{"formula": "copper indium selenide", "sg": "R-3m, #166", "xc": "mBEEF", "N(E) within ~0.2 eV of EF [states/eV per atom]": 0.454, "mean carrier speed at the Fermi energy [10⁵ m/s]": 4.286}
{"formula": "AlAuSe2", "sg": "R3m, #160", "xc": "r²SCAN", "N(E) within ~0.2 eV of EF [states/eV per atom]": 0.137}